Y3PdAl3Ge2 (#189) / GGA-PBEsol / atomic volume 19.3 Å^3/atom